Simulation summary

| Formula | Symmetry | Case | Functional | Remark | Result |
|---|---|---|---|---|---|
| hydroxylated anatase TiO2(001), with 4.7 terminal OH per nm² | - | surface Ti atom (bonded to 4 O, and to 2 F of the adsorbate; 1.6 Å below the adsorbate-free surface's top heavy atom; one of 2 alike) beside reacted MoF6 (split into F5MoO (with O from the slab, on Ti) and F (on Ti)), coverage 0.78 per nm² | HSE06 ΔSCF on r2SCAN+rVV10 geometries | its lab check passed, but had no case like this; the real surface's full reconstruction is left out; its calibration, in a metal, may not carry over; other products may be lower; less sure for a transition metal in a compound | core-level Ti 2p3/2 binding energy (from the vacuum level of the adsorbate-free surface, calibrated to one measured line) 464.05 eV |
| cubic indium sesquioxide | - | complex of a H interstitial defect and C on the O site (H_i–C_O), charge +1, C1 symmetry, local vibrational mode: the 6th highest of 6, in a phonon gap | r2SCAN | its lab check passed, but had no case like this; may lie within the host's longitudinal optical band | isotope shift of the harmonic wavenumber (¹³C in place of ¹²C at the defect's C) -1.5 cm-1 |
| cubic copper (Cu) | Fm-3m, no. 225 | (111) cleavage through a layer of interstitial H, H areal density 4.52 nm⁻², i.e. 1 per 4 in-plane primitive cells, uncharged cell, interlayer spacing 2.06 Å at the cut | PBEsol on rescaled r2SCAN geometries | not checked against measurements | change in the rigid work of separation per H atom (from the pure crystal's) -0.59 eV; peak traction (in rigid separation, estimated at r2SCAN's peak opening) 21.6 GPa; relative change in the peak traction (from the pure crystal's, estimated at r2SCAN's peak opening) -9.1 % |
| amorphous HfO2 with 6.7 OH per nm² | - | reaction Ru(tmm)(CO)3 → Ru(tmm)(CO)2* + CO (Ru(tmm)(CO)3 = tricarbonyl(trimethylenemethane)ruthenium) at a full inhibitor layer of aniline (bound by aniline + OH* → C6H6N* + H2O; 4.2 per nm²), less one molecule per cell,, 1.19 nm² cell | HSE06-D3(BJ)//r2SCAN+rVV10 | not checked against measurements; one patch of a glass that a learned potential made | reaction energy (from the separated reactants to the separated products) 1.61 eV |